First-principles data

- a-Si₃N₄ surface bearing 4.3 NH₂ groups and 4.3 NH groups per nm², reaction [C2H3O2]* + MoO2Cl2 → Cl* + [C2H3O2]MoO2Cl at a full inhibitor layer of acetic acid (bound by AcOH + NH2* → C2H3O2* + NH3; 4.3 per nm²), 1.16 nm² surface unit cell, gas-phase pressure of 10 Pa: transition-state theory on HSE06-D3(BJ)//r2SCAN+rVV10 (remark: not checked against measurements; from a constrained structure, not a true saddle; its edge-sharing tetrahedra may be unusually reactive; one patch of a glass that a learned potential made; the slab has a lower form; with estimated vibrations) log10 of the net rate per site in s⁻¹, ignoring competing reactions (250 °C) -9.6, log10 of the net rate per site in s⁻¹, ignoring competing reactions (400 °C) -7.5, log10 of the net rate per site in s⁻¹, ignoring competing reactions (550 °C) -6.1
- bare Ru(0001), reaction Ru(PhEt)(Et-chd) → Ru(PhEt)* + Et-chd* (Ru(PhEt)(Et-chd) = (1-ethyl-1,4-cyclohexadiene)(ethylbenzene)ruthenium) at a full inhibitor layer of 3-hexyne (bound by hexyne → C6H9* + ½ H2; 3.2 per nm²), 1.57 nm² cell, gas at 10 Pa: transition-state theory on optB88-vdW//r2SCAN+rVV10 (remark: not checked against measurements; a structure isn't fully relaxed; from a constrained structure, not a true saddle; its electronic state is in doubt; the final products' energy is unknown; the inhibitors move aside, over an unknown barrier; with estimated vibrations) log10 of the net rate per site in s⁻¹, ignoring competing reactions (150 °C) -84.5, log10 of the net rate per site in s⁻¹, ignoring competing reactions (250 °C) -68.4, log10 of the net rate per site in s⁻¹, ignoring competing reactions (350 °C) -57.5
- methylated amorphous SiO2 (a model of SiOCH), with 2.8 Si-CH3 and 1.4 OH per nm², reaction O-H* + Ta(NtBu)(NMe2)3 → O-Ta(NtBu)(NMe2)2* + HNMe2 (Ta(NtBu)(NMe2)3 = (tert-butylimido)tris(dimethylamido)tantalum), 1.45 nm² cell, gas at 10 Pa: transition-state theory on HSE06-D3(BJ)//r2SCAN+rVV10 (remark: r2SCAN+rVV10 missed its lab check on sticking probabilities; an upper limit; no saddle was found; one patch of a glass that a learned potential made; the slab may have a lower form) log10 of the net rate per site in s⁻¹, ignoring competing reactions (150 °C) 4.1, log10 of the net rate per site in s⁻¹, ignoring competing reactions (250 °C) 4.1, log10 of the net rate per site in s⁻¹, ignoring competing reactions (350 °C) 4.0, log10 of the net rate per site in s⁻¹, ignoring competing reactions (450 °C) 4.0
- bare W(110) surface, reaction RuCp2 → Ru(C5H5)* + C5H5* (RuCp2 = bis(cyclopentadienyl)ruthenium), 1.13 nm² surface unit cell, gas-phase pressure of 10 Pa: transition-state theory on optB88-vdW//r2SCAN+rVV10 (remark: r2SCAN+rVV10 missed its lab check on sticking probabilities; a higher saddle may lie on the way; crowded by its periodic images; the adsorbed molecule has a nearly broken bond) log10 of the net rate per site in s⁻¹, ignoring competing reactions (150 °C) 4.2, log10 of the net rate per site in s⁻¹, ignoring competing reactions (250 °C) 4.2, log10 of the net rate per site in s⁻¹, ignoring competing reactions (350 °C) 4.1, log10 of the net rate per site in s⁻¹, ignoring competing reactions (450 °C) 4.1
- TiN(111) with a full monolayer of O at the next-layer N lattice sites and 1/3 ML H bonded to O, reaction O-H* + Ru(chd)(CO)3 → O-Ru(CO)3(chd·H)* (Ru(chd)(CO)3 = tricarbonyl(1,3-cyclohexadiene)ruthenium), 0.93 nm² surface unit cell, gas-phase pressure of 10 Pa: transition-state theory on r2SCAN+rVV10 (remark: this method missed its lab check on sticking probabilities; with estimated vibrations) log10 of the net rate per site in s⁻¹, ignoring competing reactions (150 °C) -16.4, log10 of the net rate per site in s⁻¹, ignoring competing reactions (250 °C) -13.2, log10 of the net rate per site in s⁻¹, ignoring competing reactions (350 °C) -11.0, log10 of the net rate per site in s⁻¹, ignoring competing reactions (450 °C) -9.5
- non-crystalline RuO₂ skin on Ru(0001) carrying 3.8 OH groups per nm² (native oxide of ruthenium, modelled), reaction Ru(tmm)(CO)3 → Ru(tmm)(CO)2* + CO (Ru(tmm)(CO)3 = tricarbonyl(trimethylenemethane)ruthenium) at a full inhibitor layer of bis(dimethylamino)dimethylsilane (bound by SiMe2(NMe2)2 + H* → SiC4H12N* + C2H7N; 1.9 per nm²), less one molecule per cell,, 1.57 nm² surface unit cell, gas-phase pressure of 10 Pa: transition-state theory on rev-vdW-DF2//r2SCAN+rVV10 (remark: not checked against measurements; an unconfirmed saddle; its electronic state is in doubt; one patch of a glass that a learned potential made; with estimated vibrations) log10 of the net rate per site in s⁻¹, ignoring competing reactions (150 °C) -12.0, log10 of the net rate per site in s⁻¹, ignoring competing reactions (250 °C) -9.9, log10 of the net rate per site in s⁻¹, ignoring competing reactions (350 °C) -8.5
- bare Mo(110) surface, reaction MoCl5 → MoCl4* + Cl* at a full inhibitor layer of p-toluidine (bound by toluidine → C7H8N* + ½ H2; 2.0 per nm²), 1.54 nm² surface unit cell, gas-phase pressure of 10 Pa: transition-state theory on rev-vdW-DF2//r2SCAN+rVV10 (remark: not checked against measurements; no saddle was found; the adsorbed precursor is ionized, so this holds only at about one per cell; the inhibitors move aside, over an unknown barrier; the product can fall back, so it assumes a further step that takes 1 s; the products lie above the transition state; with estimated vibrations) log10 of the net rate per site in s⁻¹, ignoring competing reactions (250 °C) -3.3, log10 of the net rate per site in s⁻¹, ignoring competing reactions (400 °C) -2.9, log10 of the net rate per site in s⁻¹, ignoring competing reactions (550 °C) -2.6
- Cu₂O(100) surface bearing 5.6 bridging OH groups per nm², representing the native oxide of copper, reaction O-H* + HfCl4 → O-HfCl3* + HCl at a full inhibitor layer of (dimethylamino)trimethylsilane (bound by SiMe3(NMe2) + H* → SiC3H9* + C2H7N; 2.8 per nm²), less one molecule per cell,, 1.43 nm² surface unit cell, gas-phase pressure of 10 Pa: transition-state theory on HSE06-D3(BJ)//r2SCAN+rVV10 (remark: not checked against measurements; with estimated vibrations) log10 of the net rate per site in s⁻¹, ignoring competing reactions (150 °C) 1.3, log10 of the net rate per site in s⁻¹, ignoring competing reactions (250 °C) 3.5, log10 of the net rate per site in s⁻¹, ignoring competing reactions (350 °C) 4.0
- amorphous HfO2 with 6.7 OH per nm², reaction O-H* + Hf(NMe2)4 → O-Hf(NMe2)3* + HNMe2 (Hf(NMe2)4 = tetrakis(dimethylamido)hafnium) at a full inhibitor layer of pivalic acid (bound by tBuCOOH + OH* → C5H9O2* + H2O; 3.3 per nm²), less one molecule per cell,, 1.19 nm² cell, gas at 10 Pa: transition-state theory on HSE06-D3(BJ)//r2SCAN+rVV10 (remark: not checked against measurements; one patch of a glass that a learned potential made; with estimated vibrations) log10 of the net rate per site in s⁻¹, ignoring competing reactions (150 °C) -7.7, log10 of the net rate per site in s⁻¹, ignoring competing reactions (250 °C) -7.6, log10 of the net rate per site in s⁻¹, ignoring competing reactions (350 °C) -7.6
- bare Cu(111) surface, reaction Hf(MeCp)2Me(OMe) → Hf(MeCp)2(OMe)* + Me* (Hf(MeCp)2Me(OMe) = methoxo(methyl)bis(methylcyclopentadienyl)hafnium) at a full inhibitor layer of acetylacetone (enol) (bound by Hacac → C5H7O2* + ½ H2; 2.7 per nm²), less one molecule per cell,, 1.48 nm² surface unit cell, gas-phase pressure of 10 Pa: transition-state theory on r2SCAN+rVV10 (remark: not checked against measurements; a lower path may exist; from a constrained structure, not a true saddle; the inhibitors move aside, over an unknown barrier; the product can fall back, so it assumes a further step that takes 1 s; with estimated vibrations) log10 of the net rate per site in s⁻¹, ignoring competing reactions (150 °C) -8.5, log10 of the net rate per site in s⁻¹, ignoring competing reactions (250 °C) -9.8, log10 of the net rate per site in s⁻¹, ignoring competing reactions (350 °C) -10.7
- a-Ta₂O₅ (4.7 OH/nm²), reaction Mo(cht)(CO)3 → Mo(cht)(CO)2* + CO (Mo(cht)(CO)3 = tricarbonyl(cycloheptatriene)molybdenum), 1.27 nm² surface unit cell, gas-phase pressure of 10 Pa: transition-state theory on optB88-vdW//r2SCAN+rVV10 (remark: r2SCAN+rVV10 missed its lab check on sticking probabilities; one patch of a glass that a learned potential made; other bonds change too; the slab has a lower form) log10 of the net rate per site in s⁻¹, ignoring competing reactions (150 °C) -6.8, log10 of the net rate per site in s⁻¹, ignoring competing reactions (250 °C) -4.1, log10 of the net rate per site in s⁻¹, ignoring competing reactions (350 °C) -3.8, log10 of the net rate per site in s⁻¹, ignoring competing reactions (450 °C) -3.6
- amorphous Al2O3 with 7.2 OH per nm², reaction [C2H5O]* + Ru(EtCp)2 → EtCp* + [C2H5O]Ru(EtCp) (Ru(EtCp)2 = bis(ethylcyclopentadienyl)ruthenium) at a full inhibitor layer of ethanol (bound by EtOH + OH* → C2H5O* + H2O; 5.4 per nm²), 1.11 nm² cell, gas at 10 Pa: transition-state theory on r2SCAN+rVV10 (remark: not checked against measurements; from a constrained structure, not a true saddle; one patch of a glass that a learned potential made; the final products' energy is unknown; the slab has a lower form; with estimated vibrations) log10 of the net rate per site in s⁻¹, ignoring competing reactions (150 °C) -52.6, log10 of the net rate per site in s⁻¹, ignoring competing reactions (250 °C) -43.0, log10 of the net rate per site in s⁻¹, ignoring competing reactions (350 °C) -36.5
- amorphous MoO₃ with 4.1 OH/nm² (model of the native oxide on Mo), reaction OH* + aniline → NHPh* + H2O, 1.46 nm² surface unit cell, gas-phase pressure of 10 Pa: transition-state theory on HSE06-D3(BJ)//r2SCAN+rVV10 (remark: r2SCAN+rVV10 missed its lab check on sticking probabilities; an electron probably moves on adsorption; an upper limit; one patch of a glass that a learned potential made; the adsorbed molecule is an ion; with estimated vibrations) log10 of the net rate per site in s⁻¹, ignoring competing reactions (150 °C) -8.2, log10 of the net rate per site in s⁻¹, ignoring competing reactions (250 °C) -4.7, log10 of the net rate per site in s⁻¹, ignoring competing reactions (350 °C) -3.9, log10 of the net rate per site in s⁻¹, ignoring competing reactions (450 °C) -3.4